Simulation summary

Q: What does r2SCAN give for SrNiCuIn [R3m]?
A: The principal component of the electric field gradient at the strontium site is -7.02 ×10²¹ V/m², the asymmetry parameter η of the Sr EFG tensor is 0.00, the absolute value of the nuclear quadrupole coupling constant of strontium is 51.8 MHz, the highest NQR transition frequency for Sr is 8.63 MHz, the principal component of the electric field gradient at the nickel site is 4.01 ×10²¹ V/m² and the asymmetry parameter η of the Ni EFG tensor is 0.00.

Task: estimate the r2SCAN+rVV10 result for CsAu3Se2 [P-3m1].
Answer: principal component of the electric field gradient at the cesium site 4.32 ×10²¹ V/m², asymmetry parameter η of the Cs EFG tensor 0.00, absolute value of the nuclear quadrupole coupling constant of cesium 0.358 MHz, highest NQR transition frequency for Cs 0.077 MHz, principal component of the electric field gradient at the selenium site 5.11 ×10²¹ V/m² and asymmetry parameter η of the Se EFG tensor 0.00

Q: What does r2SCAN give for tetragonal SrAl2Cm2O7 [I4/mmm]?
A: The principal component of the electric field gradient at the strontium site is 3.94 ×10²¹ V/m², the asymmetry parameter η of the Sr EFG tensor is 0.00, the absolute value of the nuclear quadrupole coupling constant of strontium is 29.1 MHz, the highest NQR transition frequency for Sr is 4.85 MHz, the principal component of the electric field gradient at the aluminum site is 1.40 ×10²¹ V/m² and the asymmetry parameter η of the Al EFG tensor is 0.00.

Q: What does r2SCAN give for YBi2O4At [P4/mmm]?
A: The principal component of the electric field gradient at the yttrium site is -1.21 ×10²¹ V/m², the asymmetry parameter η of the Y EFG tensor is 0.00, the principal component of the electric field gradient at the bismuth site is -20.7 ×10²¹ V/m², the asymmetry parameter η of the Bi EFG tensor is 0.00, the absolute value of the nuclear quadrupole coupling constant of bismuth is 211 MHz and the highest NQR transition frequency for Bi is 35.2 MHz.

Q: What does r2SCAN+rVV10 give for Ba4GeSb4 [P42/nmc]?
A: The principal component of the electric field gradient at the barium site is -3.93 ×10²¹ V/m², the asymmetry parameter η of the Ba EFG tensor is 0.62, the absolute value of the nuclear quadrupole coupling constant of barium is 22.4 MHz, the highest NQR transition frequency for Ba is 11.9 MHz, the principal component of the electric field gradient at the germanium site is -0.07 ×10²¹ V/m² and the asymmetry parameter η of the Ge EFG tensor is 0.00.

Q: What does r2SCAN+rVV10 give for monoclinic C7H9BrCuN [C2/c]?
A: The principal component of the electric field gradient at the nitrogen site is -6.79 ×10²¹ V/m², the asymmetry parameter η of the N EFG tensor is 0.25, the absolute value of the nuclear quadrupole coupling constant of nitrogen is 3.36 MHz, the highest NQR transition frequency for N is 2.73 MHz, the principal component of the electric field gradient at the copper site is -6.17 ×10²¹ V/m² and the asymmetry parameter η of the Cu EFG tensor is 0.31.

Q: What does r2SCAN+U+rVV10 give for BSCCO-2212 (BSCCO-2212) [Ccc2]?
A: The principal component of the electric field gradient at the copper site is -3.77 ×10²¹ V/m², the asymmetry parameter η of the Cu EFG tensor is 0.09, the absolute value of the nuclear quadrupole coupling constant of copper is 20.0 MHz and the highest NQR transition frequency for Cu is 10.0 MHz.

Q: What does r2SCAN give for hexagonal PdCrS2 [P6_3/mmc]?
A: The principal component of the electric field gradient at the chromium site is -0.68 ×10²¹ V/m², the asymmetry parameter η of the Cr EFG tensor is 0.26, the absolute value of the nuclear quadrupole coupling constant of chromium is 2.47 MHz, the highest NQR transition frequency for Cr is 1.25 MHz, the principal component of the electric field gradient at the sulfur site is -1.49 ×10²¹ V/m² and the asymmetry parameter η of the S EFG tensor is 0.02.